[rev-vdW-DF2] reaction Ni(tmeda)* → Ni* + tmeda* on Si-terminated NiSi2(111), tmeda: tetramethylethylenediamine: stretched Ni-N bond length in the TS geometry (bond breaking) = 3.02 Å, imaginary frequency of the transition state (magnitude, rigid slab) = 51 cm^-1, q_ads(TS), net Bader charge = -0.26 e, ZPE correction to E_a,fwd = -0.02 eV